Calculated properties

wurtzite GaN (P63mc), calcium-for-gallium substitution neighboring a sulfur-for-nitrogen substitution, total spin moment of 1 μB in the +1 charge state and 0 μB in the 0 charge state by HSE06 (remark: the carrier changes its orbital on the way; such barriers missed their lab check, and real ones can be far lower) → electron capture barrier E_b (classical, CCD, initial charge state q = +1) 1.96 eV, non-radiative hole-capture barrier by Marcus theory, starting from charge state 0 0.03 eV
tetragonal SrTiO3 (I4/mcm), Mn on Ti's site, net spin 4 μB at charge -1 and 5 μB at charge -2 by HSE06 (remark: depends on the cell's size; may include a distortion of the host itself; such barriers missed their lab check, and real ones can be far lower) → electron capture barrier E_b (classical, CCD, initial charge state q = -1) 0.10 eV
wurtzite BeO (P63mc), beryllium monovacancy, total spin moment of 2 μB in the 0 charge state and 1 μB in the -1 charge state by r2SCAN (remark: the carrier changes its orbital on the way; from an extrapolated curve; such barriers missed their lab check, and real ones can be far lower) → classical thermal barrier for hole capture from the 1D configuration-coordinate model, starting charge state -1 0.12 eV
sapphire (Al2O3), lithium-for-aluminum substitution, total spin moment of 1 μB in the +1 charge state and 0 μB in the 0 charge state by HISS (remark: such barriers missed their lab check, and real ones can be far lower) → classical thermal barrier for hole capture from the 1D configuration-coordinate model, starting charge state 0 0.01 eV, non-radiative hole-capture barrier by Marcus theory, starting from charge state 0 0.02 eV
zinc blende GaP, phosphorus monovacancy, total spin moment of 0 μB in the +1 charge state and 1 μB in the 0 charge state by r2SCAN (remark: one charge is never the lowest (negative U); one vibration describes it poorly; the carrier changes its orbital on the way; from an extrapolated curve; such barriers missed their lab check, and real ones can be far lower) → electron capture barrier E_b (classical, CCD, initial charge state q = +1) 0.20 eV
4H-SiC (P63mc), P on Si's site next to a vacancy of C, on the hexagonal site of Si and the quasi-cubic site of C, net spin 1 μB at charge 0 and 0 μB at charge -1 by HSE06 (remark: such barriers missed their lab check, and real ones can be far lower) → electron capture barrier E_b (classical, CCD, initial charge state q = 0) 0.03 eV, Marcus barrier height for electron trapping at the defect with charge 0 0.02 eV, non-radiative hole-capture barrier by Marcus theory, starting from charge state -1 1.59 eV
Cu2O (Pn-3m), hydrogen at an interstitial site, total magnetization (μB): 1 for q = 0, 0 for q = -1, metastable minimum for q = -1 by r2SCAN (remark: one charge would lose its carrier to a band; such barriers missed their lab check, and real ones can be far lower) → electron capture barrier E_b (classical, CCD, initial charge state q = 0) 0.27 eV, Marcus barrier height for electron trapping at the defect with charge 0 0.29 eV, classical thermal barrier for hole capture from the 1D configuration-coordinate model, starting charge state -1 2.32 eV
rutile SnO2 (P42/mnm), Os on Sn's site, net spin 2 μB at charge +2 and 3 μB at charge +1, in a metastable form at charge +2 by HISS (remark: such barriers missed their lab check, and real ones can be far lower) → electron capture barrier E_b (classical, CCD, initial charge state q = +2) 0.95 eV, Marcus barrier height for electron trapping at the defect with charge +2 1.13 eV, non-radiative hole-capture barrier by Marcus theory, starting from charge state +1 0.00 eV
cubic In2O3, hydrogen at an interstitial site neighboring a native oxygen interstitial, total magnetization (μB): 1 for q = +2, 0 for q = +1, metastable minimum for q = +1 by HSE06 (remark: the pair isn't bound at some charges; the host also self-traps holes; from an extrapolated curve; such barriers missed their lab check, and real ones can be far lower) → classical thermal barrier for hole capture from the 1D configuration-coordinate model, starting charge state +1 0.07 eV, non-radiative hole-capture barrier by Marcus theory, starting from charge state +1 0.08 eV
beta-Ga2O3 (C2/m), fluorine-for-oxygen substitution neighboring a gallium monovacancy, with the Ga site 4-coordinated by O (⟨d⟩ = 1.84 Å) and the O site 3-coordinated by Ga (⟨d⟩ = 1.91 Å), net spin moment 1 μ_B at q = -1, 0 μ_B at q = -2, q = -2 metastable by DD-r2SCAN (remark: the host also self-traps holes; from an extrapolated curve; such barriers missed their lab check, and real ones can be far lower) → classical thermal barrier for hole capture from the 1D configuration-coordinate model, starting charge state -2 0.71 eV
diamond cubic Si (Fd-3m), Ga on Si's site next to Ga on Si's site, net spin 1 μB at charge -1 and 0 μB at charge -2 by HSE06 (remark: the pair isn't bound at some charges; from an extrapolated curve; such barriers missed their lab check, and real ones can be far lower) → classical thermal barrier for hole capture from the 1D configuration-coordinate model, starting charge state -2 1.05 eV
CuAu-I ordered InGaAs2 (P-4m2), antimony-for-gallium substitution, total spin moment of 0 μB in the +2 charge state and 1 μB in the +1 charge state by r2SCAN (remark: such barriers missed their lab check, and real ones can be far lower) → electron capture barrier E_b (classical, CCD, initial charge state q = +2) 0.02 eV, Marcus barrier height for electron trapping at the defect with charge +2 0.02 eV, classical thermal barrier for hole capture from the 1D configuration-coordinate model, starting charge state +1 0.01 eV, non-radiative hole-capture barrier by Marcus theory, starting from charge state +1 0.01 eV